Simulation summary

Ga2BiSe4 (P4/nnc) (temperature: 900, bands: hse06, carriers: electrons, doping: 19) was studied in AMSET without the carriers' screening of phonons (r²SCAN's bands fitted to HSE06's, without spin-orbit coupling), where its AMSET-predicted Seebeck coefficient α at 900 K for 10¹⁹ cm⁻³ electron doping equals -574 μV K⁻¹, its maximum n-type power factor at 900 K (AMSET) equals 8.4 μW/(cm K²), its n-type PF_max at 900 K (AMSET, best axis) equals 12.1 μW/(cm K²), its n-type power factor anisotropy at 900 K (AMSET, best-axis peak over worst-axis value at the same doping) equals 1.8 and its maximum figure of merit zT under electron doping at 900 K using an assumed lattice thermal conductivity equals 0.58.
Within AMSET, without screening, in r²SCAN with spin-orbit coupling, SbAsTe3 (C2/m) (temperature: 900, carriers: electrons, doping: 19) is found to have an AMSET-predicted Seebeck coefficient α at 900 K for 10¹⁹ cm⁻³ electron doping of -123 μV K⁻¹.
Zn2Hg2Te3Se (C2) was studied in AMSET without the carriers' screening of phonons (r²SCAN's bands fitted to HSE06's, with spin-orbit coupling), where its AMSET-predicted Seebeck coefficient α at 900 K for 10¹⁹ cm⁻³ electron doping equals -141 μV K⁻¹, its 1/τ_POP (electrons, pure crystal, 900 K) equals 88.2 per ps and its polar optical phonon (POP) fraction of intrinsic electron scattering at 900 K equals 95 %.
Within AMSET without the carriers' screening of phonons (r²SCAN's bands fitted to HSE06's, with spin-orbit coupling), Sr4Cu2O7 (C2/m) (temperature: 900, bands: hse06, carriers: electrons, doping: 19) is found to have an AMSET-predicted Seebeck coefficient α at 900 K for 10¹⁹ cm⁻³ electron doping of -511 μV K⁻¹, a maximum n-type power factor at 900 K (AMSET) of 1.9 μW/(cm K²), an n-type PF_max at 900 K (AMSET, best axis) of 5.0 μW/(cm K²), an n-type power factor anisotropy at 900 K (AMSET, best-axis peak over worst-axis value at the same doping) of 31.6 and a maximum figure of merit zT under electron doping at 900 K using an assumed lattice thermal conductivity of 0.16.
HgLi2SiSe4 (I-42m) was studied in AMSET without the carriers' screening of phonons (r²SCAN's bands fitted to HSE06's, with spin-orbit coupling), where its AMSET-predicted Seebeck coefficient α at 900 K for 10¹⁹ cm⁻³ electron doping equals -264 μV K⁻¹, its 1/τ_POP (electrons, pure crystal, 900 K) equals 266.3 per ps and its polar optical phonon (POP) fraction of intrinsic electron scattering at 900 K equals 95 %.
Within AMSET without the carriers' screening of phonons (r²SCAN's bands fitted to HSE06's, with spin-orbit coupling), AlScCO (R-3m) (temperature: 900, bands: hse06, carriers: electrons, doping: 19) is found to have an AMSET-predicted Seebeck coefficient α at 900 K for 10¹⁹ cm⁻³ electron doping of -469 μV K⁻¹, a maximum n-type power factor at 900 K (AMSET) of 24.3 μW/(cm K²), an n-type PF_max at 900 K (AMSET, best axis) of 35.7 μW/(cm K²), an n-type power factor anisotropy at 900 K (AMSET, best-axis peak over worst-axis value at the same doping) of 23.5 and a maximum figure of merit zT under electron doping at 900 K using an assumed lattice thermal conductivity of 1.16.
HgMgTe2 (I-42d) (temperature: 900, bands: hse06, carriers: electrons, doping: 19) was studied in AMSET without the carriers' screening of phonons (r²SCAN's bands fitted to HSE06's, with spin-orbit coupling), where its AMSET-predicted Seebeck coefficient α at 900 K for 10¹⁹ cm⁻³ electron doping equals -190 μV K⁻¹, its maximum n-type power factor at 900 K (AMSET) equals 3.2 μW/(cm K²), its n-type PF_max at 900 K (AMSET, best axis) equals 3.4 μW/(cm K²), its n-type power factor anisotropy at 900 K (AMSET, best-axis peak over worst-axis value at the same doping) equals 1.1 and its maximum figure of merit zT under electron doping at 900 K using an assumed lattice thermal conductivity equals 0.25.
tetradymite-type Bi2Te2Se was studied in AMSET without the carriers' screening of phonons (r²SCAN's bands fitted to HSE06's, with spin-orbit coupling), where its AMSET-predicted Seebeck coefficient α at 900 K for 10¹⁹ cm⁻³ electron doping equals -133 μV K⁻¹ and its 1/τ_POP (electrons, pure crystal, 900 K) equals 115.9 per ps.
Within AMSET without the carriers' screening of phonons (r²SCAN's bands fitted to HSE06's, with spin-orbit coupling), MgGeAs2 (I-42d) is found to have an AMSET-predicted Seebeck coefficient α at 900 K for 10¹⁹ cm⁻³ electron doping of -359 μV K⁻¹ and a 1/τ_POP (electrons, pure crystal, 900 K) of 47.3 per ps.
Within AMSET without the carriers' screening of phonons (r²SCAN's bands fitted to HSE06's, with spin-orbit coupling), ZnCd4Se5 (I-4) (temperature: 900, bands: hse06, carriers: electrons, doping: 19) is found to have an AMSET-predicted Seebeck coefficient α at 900 K for 10¹⁹ cm⁻³ electron doping of -185 μV K⁻¹, a maximum n-type power factor at 900 K (AMSET) of 4.6 μW/(cm K²), an n-type PF_max at 900 K (AMSET, best axis) of 4.6 μW/(cm K²), an n-type power factor anisotropy at 900 K (AMSET, best-axis peak over worst-axis value at the same doping) of 1.0 and a maximum figure of merit zT under electron doping at 900 K using an assumed lattice thermal conductivity of 0.32.
Within AMSET, without screening, in r²SCAN with spin-orbit coupling, SnGa4Sb2Te (I-42m) (temperature: 900, carriers: electrons, doping: 19) is found to have an AMSET-predicted Seebeck coefficient α at 900 K for 10¹⁹ cm⁻³ electron doping of -267 μV K⁻¹.
Within AMSET without the carriers' screening of phonons (r²SCAN's bands fitted to HSE06's, with spin-orbit coupling), BiSb3Te6 (R3m) is found to have an AMSET-predicted Seebeck coefficient α at 900 K for 10¹⁹ cm⁻³ electron doping of -71 μV K⁻¹, a 1/τ_POP (electrons, pure crystal, 900 K) of 76.8 per ps and a polar optical phonon (POP) fraction of intrinsic electron scattering at 900 K of 85 %.
SnGa2MgN4 (Pc) (temperature: 900, bands: hse06, carriers: electrons, doping: 19) was studied in AMSET without the carriers' screening of phonons (r²SCAN's bands fitted to HSE06's, with spin-orbit coupling), where its AMSET-predicted Seebeck coefficient α at 900 K for 10¹⁹ cm⁻³ electron doping equals -220 μV K⁻¹, its maximum n-type power factor at 900 K (AMSET) equals 5.1 μW/(cm K²), its n-type PF_max at 900 K (AMSET, best axis) equals 5.3 μW/(cm K²), its n-type power factor anisotropy at 900 K (AMSET, best-axis peak over worst-axis value at the same doping) equals 1.1 and its maximum figure of merit zT under electron doping at 900 K using an assumed lattice thermal conductivity equals 0.34.
Within AMSET without the carriers' screening of phonons (r²SCAN's bands fitted to HSE06's, with spin-orbit coupling), HgBeTe2 (I-42d) is found to have an AMSET-predicted Seebeck coefficient α at 900 K for 10¹⁹ cm⁻³ electron doping of -443 μV K⁻¹, a 1/τ_POP (electrons, pure crystal, 900 K) of 195.9 per ps, a polar optical phonon (POP) fraction of intrinsic electron scattering at 900 K of 89 % and an electron conductivity σn at 900 K (10¹⁹ electrons/cm³, AMSET) of 32 S/cm.
Within AMSET without the carriers' screening of phonons (r²SCAN's bands fitted to HSE06's, with spin-orbit coupling), BeCd3Te4 (P-43m) is found to have an AMSET-predicted Seebeck coefficient α at 900 K for 10¹⁹ cm⁻³ electron doping of -197 μV K⁻¹, a 1/τ_POP (electrons, pure crystal, 900 K) of 99.0 per ps and a polar optical phonon (POP) fraction of intrinsic electron scattering at 900 K of 93 %.
Within AMSET without the carriers' screening of phonons (r²SCAN's bands fitted to HSE06's, with spin-orbit coupling), chalcopyrite SnMgAs2 is found to have an AMSET-predicted Seebeck coefficient α at 900 K for 10¹⁹ cm⁻³ electron doping of -171 μV K⁻¹, a 1/τ_POP (electrons, pure crystal, 900 K) of 37.8 per ps and a polar optical phonon (POP) fraction of intrinsic electron scattering at 900 K of 93 %.